First-principles data

G0W0 from PBE gives Li2MoO6Te in P2_1/c, #14 (single point on the r2SCAN geometry) a calculated lowest direct bandgap of 5.19 eV.